DFT results

formula, space group, method, remark, mixing enthalpy with respect to P1 In2Ga4P3As3 and P1 In2Al4P3As3 [meV/atom]
AlAs6Ga7In4P6, P1, DFT-LDA, doubtful: it includes the strain energy of another functional's geometry, 2.299
In2Al3GaP3As3, P1, PBE0, doubtful: it includes the strain energy of another functional's geometry, 2.886